Computed values

near-interfacial V_O defect containing 2 added H atoms, a-HfO2 on a-In2O3, 2.4 Å from interface 1 on the amorphous In2O3 side | TASK (remark: one site in one model; the glass itself may hold the carrier; the passivant doesn't stay bonded at the defect; a nearby site is lower; a lower state of another sort isn't counted; the same calculation in HSE06 missed its lab check) | trap energy E_T − E_V for the +4/+2 transition, with respect to the a-In2O3 valence band 1.53 eV